{"compound": "bare TiN(100)", "system": "full inhibitor layer of CF3C2H4SH (bound by CF3C2H4SH → C3H4SF3* + ½ H2), 1.78 nm² cell, 5.6 molecules per nm²", "method": "RPBE//r2SCAN+rVV10", "remark": "r2SCAN+rVV10 missed its lab check on layers' densities and losses; its electronic state is in doubt; the full layer is bonded otherwise than a lone molecule", "mean reaction energy per molecule [eV]": 0.21}
{"compound": "a-HfO₂ with a surface OH coverage of 6.7 per nm²", "system": "reaction O-H* + HfCl4 → O-HfCl3* + HCl at a full inhibitor layer of butyl(dimethylamino)dimethylsilane (bound by SiMe2(nBu)(NMe2) + H* → SiC6H15* + C2H7N; 2.5 per nm²), less one molecule per cell,, in-plane cell area 1.19 nm², pressure of the gas 10 Pa", "method": "transition-state theory on r2SCAN+rVV10", "remark": "not checked against measurements; one patch of a glass that a learned potential made; with estimated vibrations", "Arrhenius activation energy of the reaction from the adsorbed state (250 °C) [eV]": 1.10, "log10 of the rate constant of the reaction from the adsorbed state in s⁻¹ (250 °C)": 2.5, "log10 of the reverse rate constant in s⁻¹ (250 °C)": 10.8, "log10 of the reaction probability per collision (250 °C)": -0.1}
{"compound": "a-SiO₂ with a surface OH coverage of 4.1 per nm²", "system": "reaction O-H* + Mn(iPr-amd)2 → O-Mn(iPr-amd)* + HiPr-amd (Mn(iPr-amd)2 = bis(N,N'-diisopropylacetamidinato)manganese), 1.45 nm² surface unit cell", "method": "rev-vdW-DF2//r2SCAN+rVV10", "remark": "not checked against measurements; one patch of a glass that a learned potential made; the slab has a lower form", "reaction energy (from the separated reactants to the adsorbed products) [eV]": -2.09, "reaction energy (from the separated reactants to the separated products) [eV]": -0.42, "reaction energy (from the separated reactants to the separated products, with the surface annealed) [eV]": -0.63, "desorption energy of the gaseous product [eV]": 1.67}
{"compound": "clean copper (100) surface", "system": "reaction Ru(EtCp)2 → C14H17Ru* + H* (by C-H scission; Ru(EtCp)2 = bis(ethylcyclopentadienyl)ruthenium) at a full inhibitor layer of butanethiol (bound by BuSH → C4H9S* + ½ H2; 5.9 per nm²), in-plane cell area 1.01 nm², pressure of the gas 10 Pa", "method": "transition-state theory on rev-vdW-DF2//r2SCAN+rVV10", "remark": "not checked against measurements; a surface atom is drawn up, over an unknown barrier; crowded by its periodic images; from a constrained structure, not a true saddle; its electronic state is in doubt; the final products' energy is unknown; with estimated vibrations", "log10 of the net rate per site in s⁻¹, ignoring competing reactions (150 °C)": -44.4, "log10 of the net rate per site in s⁻¹, ignoring competing reactions (250 °C)": -36.1, "log10 of the net rate per site in s⁻¹, ignoring competing reactions (350 °C)": -30.4}